DFT results

* Ag2 Au4 Ba3 (C2/m): r2SCAN mean Ba Bader volume 27.1 Å³, mean Ag Bader volume 26.5 Å³, mean Au Bader volume 31.0 Å³
* Au4 Ga7 Mg3 (C2/m): r2SCAN mean Mg Bader volume 6.8 Å³, mean Au Bader volume 28.5 Å³, mean Ga Bader volume 17.1 Å³